Task: estimate the LDA result for a neutral gallium-site vacancy (VGa) (site 2 of 5) in Ga₅AlN₅As (space group P3m1, No. 156) (48-atom supercell, referenced to the pure elements) (remark: doubtful: it includes the strain energy of another functional's geometry).
Answer: energy of formation 3.50 eV

Q: What does PBEsol give for a neutral arsenic-site vacancy (VAs) (site 1 of 2) in Ga₆P₃As₂Sb (space group Cm, No. 8) (36-atom supercell, referenced to the pure elements) (remark: doubtful)?
A: The energy of formation is 2.36 eV.

Q: What does PBEsol give for neutral antisite cobalt on the rhodium sublattice (CoRh) in RhCo₂Ni₉ (space group P4/mmm, No. 123) (48-atom supercell, referenced to the pure elements)?
A: The energy of formation is -0.07 eV.

Q: What does HSE06 give for a neutral P-on-In antisite (site 2 of 2) in In2Al2PAs3 (space group P3m1) (32-atom cell, from the pure elements)?
A: The energy of formation is 2.32 eV.

Task: estimate the r²SCAN result for a neutral Pd-on-Cu antisite (next to 2 Cu and 10 Pd) in Pd13Cu3 (space group Amm2) (32-atom cell, Pd-rich).
Answer: energy of formation 0.02 eV

Task: estimate the AM05 result for a neutral Ir-on-In antisite (7-fold site) in Ir3In7 (space group Im-3m) (40-atom cell, Ir-rich) (remark: doubtful: it includes the strain energy of another functional's geometry).
Answer: energy of formation 1.18 eV

Q: What does r²SCAN give for neutral antisite cobalt on the germanium sublattice (CoGe) in Co₆AlGe (space group P4/mmm, No. 123) (32-atom supercell, referenced to the pure elements)?
A: The energy of formation is 0.45 eV.

Q: What does r2SCAN+D3(BJ)-ATM+SOC give for a neutral interstitial hydrogen atom (Hᵢ) in TiSn₂PtS₈ (space group P2/m, No. 10) (24-atom supercell, referenced to the pure elements)?
A: The energy of formation is 0.16 eV.

Q: What does HSE06 give for neutral antisite gold on the aluminum sublattice (AuAl) (5-fold site) in La₂Pd₄AuAl₃ (space group P-4m2, No. 115) (40-atom supercell, referenced to the pure elements) (remark: doubtful: it includes the strain energy of another functional's geometry)?
A: The energy of formation is 0.36 eV.

Task: estimate the PET-OMAD-S (machine-learned potential) result for a neutral native nitrogen interstitial (Nᵢ) in CaLaN₄ (space group C2, No. 5) (24-atom supercell, referenced to the pure elements).
Answer: energy of formation 1.30 eV

Q: What does r2SCAN+rVV10 give for a neutral arsenic-site vacancy (VAs) (site 2 of 7) in In₇GaPAs₇ (space group P1, No. 1) (32-atom supercell, referenced to the pure elements) (remark: doubtful: it includes the strain energy of another functional's geometry)?
A: The energy of formation is 2.87 eV.

Task: estimate the HSE06 result for neutral antisite tin on the silicon sublattice (SnSi) (next to 4 Ge) in SnSi₇C₂Ge₆ (space group Imm2, No. 44) (32-atom supercell, referenced to the pure elements) (remark: doubtful: it includes the strain energy of another functional's geometry).
Answer: energy of formation 1.37 eV

Task: estimate the r²SCAN result for a neutral hydrogen-site vacancy (VH) in elpasolite K₂LiAlH₆ (40-atom supercell, referenced to the pure elements).
Answer: energy of formation 1.48 eV

Task: estimate the r²SCAN result for a neutral iridium-site vacancy (VIr) in W₂IrRh (space group I4/mmm, No. 139) (32-atom supercell, referenced to the pure elements).
Answer: energy of formation 4.12 eV

Task: estimate the r²SCAN result for a neutral interstitial hydrogen atom (Hᵢ) in Li₂PdBr₆ (space group P-31m, No. 162) (27-atom supercell, referenced to the pure elements) (remark: doubtful: it includes the strain energy of another functional's geometry).
Answer: energy of formation 0.30 eV

Task: estimate the PBEsol+D3 result for a neutral arsenic-site vacancy (VAs) (site 2 of 4) in InAl₃As₄ (space group P3m1, No. 156) (32-atom supercell, referenced to the pure elements) (remark: doubtful: it includes the strain energy of another functional's geometry).
Answer: energy of formation 3.53 eV